Formula, Symmetry, Case, Method, Remark, Result
hexagonal Si, No. 194, "hexagonal-diamond structure, in shear on (10-10) along [-12-10], other stresses relaxed", RPBE, -, true shear stress (at 21% shear strain) 9.40 GPa; true shear stress (at 24.5% shear strain) 9.50 GPa; true shear stress (at 28% shear strain) 9.19 GPa
β-Si3N4(0001) with 6.0 NH2 and 6.0 NH per nm², -, "reaction Cr(CO)6 → Cr(CO)5* + CO (neutral ligand's displacement), 1.50 nm² cell", transition-state theory on ωB97M-V//r2SCAN+rVV10, not checked against measurements, "log10 of the rate of crossing the barrier in s⁻¹ (from the gas at 1 Torr, per free site, 100 °C) -13.2; log10 of the rate of crossing the barrier in s⁻¹ (from the gas at 1 Torr, per free site, 200 °C) -10.1; log10 of the rate of crossing the barrier in s⁻¹ (from the gas at 1 Torr, per free site, 300 °C) -8.0; log10 of the rate of crossing the barrier in s⁻¹ (from the gas at 1 Torr, per free site, 400 °C) -6.5; log10 of the rate constant of crossing the barrier in s⁻¹ (from the adsorbed state, 100 °C) -7.1; log10 of the rate constant of crossing the barrier in s⁻¹ (from the adsorbed state, 200 °C) -2.9"